| Compound | Space group | Theory | Remark | ΔH<sub>mix</sub> relative to In<sub>2</sub>Al<sub>5</sub>GaTe<sub>4</sub>S<sub>4</sub> (Cm) and In<sub>2</sub>Al<sub>5</sub>GaSe<sub>4</sub>S<sub>4</sub> (Cm) [meV/atom] |
|---|---|---|---|---|
| In<sub>2</sub>Al<sub>5</sub>GaTe<sub>2</sub>Se<sub>2</sub>S<sub>4</sub> | Cm | HSE06+D3 | - | -0.450 |
| In<sub>2</sub>Al<sub>5</sub>GaTe<sub>3</sub>SeS<sub>4</sub> | Cm | TM | doubtful: it includes the strain energy of another functional's geometry | 5.256 |